PbHgSSe (R3m), at 1 GPa / GGA-PBEsol / volumetric strain: -1.494 %